According to vdW-DF2, hexagonal trinickel nitride (biaxially strained by +2% in the (10-10) plane) has a density of states within about 0.2 eV of the Fermi level of 0.610 states/eV per atom.